monoclinic hafnium dioxide (P2_1/c, #14), F_O-La_Hf associate, -1 charge state, spin-1/2, at the O site with 3 Hf neighbors at an average distance of 2.08 Å, near-C1 symmetry / PBEsol on HSE06 geometries (remark: this charge is never the stable one) / net spin on all the F atoms: 0.01 electrons / net spin on all the Hf atoms: 0.63 electrons / net spin on all the La atoms: 0.00 electrons / net spin on all the O atoms: 0.36 electrons
ordered Hf0.5Zr0.5O2 (Pc, #7), F_O-La_Hf associate, spin-1/2 center of approximate C1 symmetry in the -1 charge state, on the O site bonded to 1 Hf and 2 Zr (mean bond length 2.11 Å), polar o-phase, Hf and Zr ordered on alternate (001) planes / r2SCAN on HSE06 geometries / net spin on all the F atoms: 0.01 electrons / net spin on all the Hf atoms: 0.16 electrons / net spin on all the La atoms: 0.00 electrons / net spin on all the O atoms: 0.31 electrons / net spin on all the Zr atoms: 0.52 electrons
magnesia, F_O-V_Mg associate, spin-3/2 center with charge +2 and roughly C_2v symmetry / DFT-HSE06 (remark: HSE06, which gave the structure, may spread the hole too far) / net spin on all the F atoms: 0.00 electrons / net spin on all the Mg atoms: -0.06 electrons / net spin on all the O atoms: 3.06 electrons
wurtzite GaN (P63mc), F on N's site next to Fe on Ga's site, charge +2, spin 5/2, about Cs symmetry / DFT-HSE06 / net spin on all the F atoms: 0.06 electrons / net spin on all the Fe atoms: 4.14 electrons / net spin on all the Ga atoms: 0.10 electrons / net spin on all the N atoms: 0.70 electrons
baddeleyite (zirconium oxide), F_O-La_Zr associate, +1 charge state, spin-1/2, at the O site with 3 Zr neighbors at an average distance of 2.09 Å, near-C1 symmetry / DD-PBE0 on HSE06 geometries (remark: a lower, rearranged state exists) / net spin on all the F atoms: 0.00 electrons / net spin on all the La atoms: 0.02 electrons / net spin on all the O atoms: 1.00 electrons / net spin on all the Zr atoms: -0.03 electrons